PET-OMat-S (machine-learned potential) predicts that CoNiPtSi3 [Pm] has a shear modulus (Hill average) of 65.84 GPa, a Young's modulus (Hill average) of 176.6 GPa, a highest zone-centre vibration of the computed cell of 426.4 cm⁻¹, an energy of mixing from CoNi2Si3 and CoPt2Si3 in the P21/m structure of 10.02 meV/atom, a Poisson's ratio (Hill average) of 0.341 and a longitudinal speed of sound in a polycrystal of 5.592 km/s.